First-principles data

Mo2 Pd1 V3 (space group P4/mmm), neutral Mo-on-vanadium antisite defect (next to 4 Mo, 4 Pd and 6 V), 24-atom cell by WC → density of states within about 0.4 eV of the Fermi level 0.981 states/eV per atom